Calculations on the initial uptake of bis(acetylacetonato)dicarbonylruthenium with no inhibitor on TiN(111) with a monolayer of O occupying the next N sites and an H:O ratio of 1:3 in that layer, versus amorphous SiO$_2$ with 4.1 OH per nm² (precursor at 10 Pa) with transition-state theory on rev-vdW-DF2//r2SCAN+rVV10 (no better than guessing on published processes) (remark: this method missed its lab check on sticking probabilities; first steps on ideal surfaces, not a film's selectivity; one patch of a glass that a learned potential made; the slab has a lower form; this approach missed its lab check on selectivity; uptake on SiO2 is rough; uptake on oxidised TiN is rough) yield a log10 of the uptake rate on oxidised TiN over that on SiO2 (250 °C) of 0.7 and a log10 of the uptake rate on oxidised TiN over that on SiO2 (350 °C) of -0.7.